Computed values

At the DFT-PBEsol level, Ca$_5$Hf$_4$O$_{13}$ in the Ruddlesden-Popper structure (SG Cmc21, stress = 0, ideal RP axes a ≤ b) (remark: not checked against measurements) shows an average inter-octahedral bond angle at the shared anions of 146.1 ° and a largest deviation of α, β or γ from 90° of 1.8 °.
At the r2SCAN on HSE06 geometries level, Li on Al's site next to O on N's site in wurtzite AlN [P63mc] (charge 0, spin 1/2, about Cs symmetry, nucleus: N with 4 Al at 1.89 to 1.91 Å, 2.89 Å from the atom with the most spin, mean of 2 alike) (remark: in a test radical the isotropic part was over 25% off the all-electron value) shows a ¹⁴N Fermi contact hyperfine constant of 4.21 MHz and an axial part b of the ¹⁴N hyperfine interaction (A∥ = a$_{iso}$ + 2b) of 2.69 MHz.
According to RPBE at r2SCAN's lattice, oxygen on the arsenic site neighboring silicon on the gallium site in gallium arsenide (charge 0, Cs symmetry, local vibrational mode: the 3rd highest of 4) has an ω$_{harm}$ (64-site cell, 1 k-point) of 361 cm-1.
At the PBE0-D3(BJ)/SMD//B3LYP-D4 with no outer waters level, the aqueous conversion of [Hf(C2H3O2)2(H2O)4]²⁺ (dodecahedral, singlet, ligand bound by 4 carboxyl O) to [Hf(C2H3O2)(C2H4O2)(OH)(H2O)5]²⁺ (square antiprismatic, singlet, ligand bound by 2 carboxyl O, protonated at carboxyl O) (balanced by liquid water; ligand, in any protonation state: acetate) (remark: not checked against measurements) shows a change in standard Gibbs free energy at 25 °C of 22.3 kJ/mol.
At the RPBE//r2SCAN+rVV10 level, the etch step *Si + *NH2 + HBr(g) → *Si-Br + NH3(g) (HBr turning NH2 into NH3; once the site has reacted with 2 HBr) on clean β-Si$_3$N$_4$(0001) surface (computational cell spanning 1.50 nm² in the surface plane) (remark: not checked against measurements; the surface is metastable, as it has a lower form) shows a barrier height ΔE‡ above the adsorbed pre-reaction complex of 0.68 eV, a saddle-point energy relative to the separated-reactant asymptote of 0.46 eV and a reverse barrier from the adsorbed products of 1.92 eV.
According to HISS, H interstitial close to the Si(001)/SiO$_2$ interface (distance to interface 1 = 2.7 Å, in a-SiO$_2$, CN(O) = 1 at q = +1, CN(Si) = 1 at q = -1) (remark: one site in one model; its depth differs with its charge; the same calculation in HSE06 missed its lab check) has a thermodynamic charge-state transition energy (+1/-1) from the top of the silicon valence band of 1.24 eV.
According to DFT (r2SCAN), diffusion of the pair of substitutional S and a vacancy on Al sites along the coincidence interface of Al3Sc(111) with N-terminated TiN(111) (matched at 1:4 surface cells, rotated by 0°, TiN strained by -3.4% and -3.4%) (remark: this method missed its lab check; an idealized interface) has a migration activation energy E$_a$,m parallel to [10$\bar{1}$] of 1.59 eV, a migration activation energy E$_a$,m parallel to [$\bar{1}$2$\bar{1}$] of 1.59 eV, a minimum migration barrier over directions, relative to the bulk value of 0.18 eV and a migration barrier in the easiest direction minus the bulk's, plus the segregation energy of -0.62 eV.
At the DFT-PBEsol level, a single Mg adatom on Ge(100)-(2×1):H (1 H per Ge dimer atom) (remark: the same calculation in r2SCAN+rVV10 missed its lab check on barriers) shows a minimum activation energy for surface diffusion by hopping of 0.328 eV and an adatom migration barrier for hopping in the second most favourable direction of 0.381 eV.
At the HSE06 (partly with r2SCAN force constants) + T-matrix and Boltzmann transport level, molybdenum on the boron site in zinc-blende boron phosphide (charge-neutral paramagnetic centers with 1 unpaired electron, N$_{def}$ = 1×10^20 cm^-3) (remark: the same calculation in r2SCAN missed its lab check; leaves out scattering by the defect's spin or reorientation; rough, as its electronic state depends on the k-points; the force constants are rough) shows a lattice thermal conductivity κ$_L$ at 200 K of 203 W/mK, a lattice thermal conductivity κ$_L$ at 400 K of 112 W/mK and a lattice thermal conductivity κ$_L$ at 600 K of 83.9 W/mK.
According to hybrid DFT (HSE06), Si on Y's site next to Si on Y's site in cubic Y2O3 [Ia-3] (charge +1, spin 1/2, on the Y site with 6 O at a mean 2.28 Å and the Y site with 6 O at a mean 2.28 Å, about C1 symmetry, nucleus: O with 4 Y at 2.20 to 2.33 Å, 3.99 Å from the atom with the most spin) (remark: this charge is never the stable one) has a ¹⁷O A-tensor eigenvalue of smallest magnitude of -10.9 MHz, an intermediate-magnitude principal value of the ¹⁷O hyperfine tensor of -11.3 MHz, a largest-magnitude principal value of the ¹⁷O hyperfine tensor of -18.6 MHz and a core-polarisation term of the isotropic ¹⁷O HFCC of 1.51 MHz.
At the LAK on r2SCAN geometries level, an O atom (of a hydroxyl; neighbours In at 2.08 Å (which has 5 O), In at 2.29 Å (6 O), In at 2.44 Å (6 O); H at 0.971 Å; 0.97 Å from the defect) at interstitial H (charge -1; as a hydroxyl; nearest metals In at 2.6 Å, In at 2.7 Å, In at 3.2 Å, In at 3.2 Å and In at 3.4 Å) in amorphous In-Zn-O with In:Zn = 1:1 (remark: such values missed their lab check; a learned potential made the glass; it may ionize in a larger cell; metals trap two of the electrons, and in HSE06 such forms are almost never as stable as charge +1) shows a ¹⁷O quadrupolar coupling constant C_Q of -5.97 MHz and a quadrupolar asymmetry of 0.33.
According to r2SCAN ΔSCF on r2SCAN+rVV10 geometries, a C atom (bonded to H and 2 C; one of 3 alike) of intact adsorbed pyridine on pristine hexagonal La$_2$O$_3$(0001) (adsorption density 0.83 nm⁻²) (remark: its lab check passed, but had no case like this; a little less sure, as it converged slowly) has an E$_B$(C 1s) (adsorbate-free surface E$_{vac}$ = 0, calibrated to one experimental line) of 290.32 eV.
According to LAK ΔSCF on r2SCAN geometries, a Ga atom (neighbours O at 1.75, 1.76 and 1.79 Å; nearest metal Ga at 2.95 Å; 2.86 Å from the defect) at an O vacancy (charge +2; the missing O was bonded to 2 Ga and 1 Zn; nearest metals Zn at 2.0 Å, Ga at 2.2 Å, Ga at 2.9 Å, Zn at 3.3 Å and Ga at 3.5 Å) in amorphous Ga-Zn oxide (Ga:Zn = 1:1) (remark: not checked against measurements; a learned potential made the glass; without the cell's charged background, about 0.2 eV higher per unit of positive charge) has a Ga 2p chemical shift in binding energy, referenced to the average of all Ga sites in the defect-free film of 1.06 eV.
At the harmonic transition-state theory on rev-vdW-DF2 level, the reaction SiH3Cl* → SiH2Cl* + H* on Co/Si-terminated CoSi(100) precovered with 8.5 Cl per nm² (1.17 nm² cell) (remark: this method missed its lab check on clean surfaces' barriers; the surface itself rearranges; the layer rearranges into a higher form than its reference, and a lower one may exist) shows a log10 k$_b$ (s⁻¹ per site, unit coverages) at 300 °C of 9.5.
According to TASK on r2SCAN geometries, Ge-substituted InAlP$_2$ (P-4m2, 3.12% of In atoms replaced, dopant density 3.4×10²⁰ cm⁻³) (ordered alloy, neutral dopants in a periodic supercell, undoped r2SCAN lattice parameters, without SOC) (remark: not checked against measurements) has a calculated ⟨E⟩ − E$_v$ of the majority-spin impurity band in the bandgap of 1.88 eV, a calculated E$_{bottom}$(in-gap impurity band, majority spin) − E$_V$ of 1.64 eV, a calculated height of the majority-spin in-gap dopant band top above the VB edge of 1.98 eV, a degree of filling of the spin-majority impurity band in the forbidden gap of 97 %, a weight of the majority-spin in-gap impurity states on the Ge site of 29 % and a contribution of the atoms neighboring Ge to the majority-spin in-gap impurity band of 45 %.
At the binary-encounter-Bethe (BEB) theory on Hartree-Fock orbitals with an ωB97M-V threshold level, gaseous SbOF2 (name: difluorooxoantimony) (remark: not checked against measurements) shows a total electron ionization cross section at 12 eV of 0.0108 Å² and a total electron ionization cross section at 15 eV of 0.304 Å².